At the PBE level, ScGe2SbSe5 (P3m1) shows a hole mass (harmonic mean over directions) of 0.805 m_e. According to PBEsol, Cs2LiVO4 (Cmc21) (-2% biaxial strain in the (001) plane) (remark: doubtful) has a hole mass (harmonic mean over directions) of 3.563 m_e. According to PBEsol, ordered Ge0.5Si2.5N4 (I-4) (remark: doubtful) has a hole mass (harmonic mean over directions) of 1.287 m_e. At the PBE level, KI (Pm-3m) shows a hole mass (harmonic mean over directions) of 0.889 m_e. According to PBE+D3, monoclinic LaBO3 (uniaxial strain ε = -2% along [001]) has a hole mass (harmonic mean over directions) of 1.418 m_e, an energy relative to the unstrained cell of 1.059 meV/atom and a uniaxial stress, positive in tension of -1.274 GPa. At the revPBE level, an atomically thin sheet of GeS (in-plane strain: +1.2%, biaxial) shows a hole mass (harmonic mean over directions) of 0.741 m_e, an energy relative to the unstrained cell of 1.014 meV/atom and a mean in-plane stress, positive in tension of 0.388 N/m. At the LDA level, an atomically thin sheet of GeSb2Te4 shows a hole mass (harmonic mean over directions) of 0.214 m_e. According to LAK, scotlandite (PbSO3) ((010) in-plane biaxial strain of +1.5%) has a hole mass (harmonic mean over directions) of 2.634 m_e. At the PBEsol level, Ni3TeO6 (R3) (remark: doubtful: the gap is so narrow that the bands may be inverted) shows a hole mass (harmonic mean over directions) of 2.537 m_e. According to PBEsol, Tl2TeCl6 (Fm-3m) (uniaxial strain ε = +1% along [001]) has a hole mass (harmonic mean over directions) of 4.696 m_e. According to rSCAN, Pb2ZrTiO6 (Pmm2) (remark: doubtful) has a hole mass (harmonic mean over directions) of 0.543 m_e. At the PBE level, GaPSe4 (I-4) ((001) in-plane biaxial strain of -2.4%) shows a hole mass (harmonic mean over directions) of 0.673 m_e, an energy relative to the unstrained cell of 1.843 meV/atom and a mean in-plane stress, positive in tension of -0.406 GPa.